Simulation summary

PBE+D3(BJ) gives GaBNSb (P-6m2) (on the lattice of AlBNSb) a lowest optical phonon at the zone centre (negative if imaginary) of -255.7 cm⁻¹.
DFT-PBE predicts that Be$_{3}$O$_{3}$SZn (Pm) has a mean electron mass of 0.43 m_e.
PBEsol+D3(BJ) predicts that KLaO$_{2}$ (R-3m) has a hole mass (harmonic mean over directions) of 1.538 m_e.
DFT-PBE gives CdMg$_{2}$Te$_{8}$Zn$_{5}$ (R3m) a volume of 31.5 Å³/atom.
DFT-r2SCAN predicts that BaO$_{15}$Sr$_{2}$V$_{6}$ (C2) has a largest spin moment on one atom of 0.970 μB.
DFT-PBEsol predicts that C$_{2}$GeMo (P3m1) has a volume of 12.3 Å³/atom.
DFT (LDA) gives Ge$_{5}$Si (Imm2) (remark: doubtful) a mean electron mass of 0.25 m_e.
PW91 predicts that BaNi$_{2}$O$_{8}$Sb$_{2}$ (R3) (remark: doubtful: it includes the strain energy of another functional's geometry) has an energy of formation of -1.27 eV/atom.
DFT-PBE gives N$_{4}$NbTi$_{3}$ (I4/mmm) a density of states within about 0.2 eV of the Fermi level of 0.447 states/eV per atom.
PET-OMat-S (machine-learned potential) predicts that CoCuNi (I4mm) has a bulk modulus of 175 GPa.
DFT-HSE06 predicts that a nanosheet of GeS$_{2}$Se$_{2}$Sn (constrained to the ZrSnS$_{2}$Se$_{2}$ lattice) has an electron affinity of 5.60 eV.
PBE+U predicts that PbMnCO4 (Pnma) has a largest spin moment on one atom of 4.620 μB.